First-principles data

[hybrid DFT (HSE06)] theta-alumina (#12), H_i–H_i, charge +1, spin 1/2, about C1 symmetry, nucleus: Al with 6 O at 1.85 to 2.01 Å, 3.99 Å from the atom with the most spin (remark: this charge is never the stable one; the isotropic part lacks core polarization): ²⁷Al isotropic hyperfine coupling constant = 17.5 MHz, axial part b of the aluminum-27 hyperfine interaction (A∥ = A_iso + 2b) = 1.38 MHz
[hybrid DFT (HSE06)] wurtzite aluminum nitride (#186), C_N–Ga_Al, charge 0, spin 1/2, about C1 symmetry, nucleus: Al with 3 N at 1.87 to 1.92 Å and 1 C at 1.95 Å, 1.95 Å from the atom with the most spin (remark: the isotropic part lacks core polarization): ²⁷Al isotropic hyperfine coupling constant = -2.23 MHz, axial part b of the aluminum-27 hyperfine interaction (A∥ = A_iso + 2b) = 6.91 MHz